1. In5GaP6 (No. 115): DFT-LDA formation energy from the elements -0.24 eV atom⁻¹